Crystal; Symmetry; Functional; Remark; Result
Nb6SbTe; Pm-3, #200; r2SCAN; -; "avg. Bader vol. (Nb) 16.7 Å³; avg. Bader vol. (Sb) 23.0 Å³; avg. Bader vol. (Te) 23.6 Å³"
CsRb2CdH5; I4/mcm, #140; r2SCAN+SOC; -; r2SCAN-calculated gap including spin-orbit effects 3.19 eV
Li2SnCl6; P-31m, #162; r2SCAN+rVV10; -; me* 0.89 m₀
CsRb2AlS3; C2/m, #12; r2SCAN+rVV10; -; me* 0.36 m₀
La5Se4S; I4/mmm; r2SCAN+rVV10; metallic, and in good metals electrons carry most of the heat; "B/G ratio 2.19; compressional wave velocity 4.46 km s⁻¹; speed of sound (transverse waves) 2.38 km s⁻¹; average elastic wave velocity vm 2.66 km s⁻¹; θD 262 K; amorphous limit of the lattice thermal conductivity 0.56 W/(m K)"
V3O5F; P-1; r2SCAN+U shifted to the HSE06 gap; -; "real part of the refractive index at 589 nm with the electric field 48° off the a axis 2.98; refractive index (589 nm, 35° from c) 3.30; refractive index at 589 nm for light polarized at 34° to b 4.51"
ZrMn4Al; F-43m, #216; r2SCAN; -; "d ln M/d ln V 2.17; bulk modulus under hydrostatic loading 49.6 GPa"
YPtZn4; Cmcm, #63; r2SCAN; -; "N(EF) including spin-orbit coupling 0.44 per eV per atom; cohesive energy per atom with spin-orbit coupling (SOC) 3.00 eV atom⁻¹"
Ba3AgIn; Cmcm; r2SCAN+rVV10; metallic, and in good metals electrons carry most of the heat; "B/G ratio 1.82; compressional wave velocity 2.43 km s⁻¹; speed of sound (transverse waves) 1.37 km s⁻¹; average elastic wave velocity vm 1.52 km s⁻¹; θD 131 K; amorphous limit of the lattice thermal conductivity 0.24 W/(m K)"
Ba2SnBiAs; P21/m, #11; r2SCAN+rVV10; -; "interband ε2 at 0.5 eV 2.9; interband ε2 at 0.75 eV 4.8; interband ε2 at 1 eV 4.3; interband ε2 at 1.25 eV 6.0; interband ε2 at 1.5 eV 6.2; interband ε2 at 2 eV 9.8"
SrScSi4; Pbam, #55; r2SCAN; -; volume 20.2 Å³ per atom
Na3MnIn3S8; R-3m, #166; r2SCAN; -; volume 21.6 Å³ per atom
Li5PuO5; C2/m, #12; r2SCAN shifted to the HSE06 gap; -; "refractive index at 589 nm for light polarized at 5° to b 1.87; refractive index (589 nm, 28° from c) 1.89; real part of the refractive index at 589 nm with the electric field 49° off the a axis 1.94"
V2FeRu3; P4/mmm, #123; r2SCAN; -; "V 3d PDOS at EF (states/eV/V atom) 1.17; Fe 3d PDOS at EF (states/eV/Fe atom) 0.82; Ru 4d PDOS at EF (states/eV/Ru atom) 0.40"
Ag5Ga2; C2/c; r2SCAN; -; "interband ε2 at 3 eV 6.4; interband ε2 at 5 eV 3.8"
FeNi2Au; Pmmm; r2SCAN; -; D(EF) 0.48 per eV per atom
RhAu5; Cm, #8; r2SCAN; -; magnetic moment 0.00 μB/atom
Ni2Pt3Ag; P-3m1, #164; r2SCAN; -; "Ni 3d PDOS at EF (states/eV/Ni atom) 0.68; Pt 5d PDOS at EF (states/eV/Pt atom) 0.57; Ag 4d PDOS at EF (states/eV/Ag atom) 0.060"
Cs2CeAg2Se4; C2/m, #12; r2SCAN+rVV10 shifted to the HSE06 gap; -; "calculated absorption onset relative to the band gap 0.32 eV; direct absorption edge (α = 10 μm⁻¹) 2.03 eV; coefficient of direct absorption for 589 nm light 15 per μm; photovoltaic efficiency limit of a 0.5 μm film from direct optical transitions 20.4 %"
CoIn6Bi2; P-62m, #189; r2SCAN+rVV10; -; abs(m_spin) on Co (SOC) 0.94 Bohr magnetons
Ta2W2O11; R-3m; r2SCAN+rVV10; -; "electron effective mass in the ab plane 0.68 m₀; me*[001] 1.8 m₀"
Nb6MnAl2; P-62m; r2SCAN; -; formation energy from the elements -0.12 eV atom⁻¹
SrIr3; R-3m, #166; r2SCAN; -; "Bader partial charge averaged over Sr sites 1.36 e; Bader partial charge averaged over Ir sites -0.45 e"
La3Zn4Ge4; Immm; r2SCAN; -; "optical absorption per unit volume of a small spherical particle in water between 400 and 700 nm 11 μm²/μm³; optical absorption per unit volume of a small spherical particle in water between 700 and 1350 nm 5.0 μm²/μm³"